[PBEsol] ZnCdSn2O6 in R3: electron effective mass m* = 0.18 m_0